r²SCAN+rVV10 gives Hf2Ir2BiSb (P-4m2) an energy of mixing ΔE$_{mix}$ (reference states: HfIrSb and HfIrBi, both in space group F$\bar{4}$3m) of 3.006 meV per atom.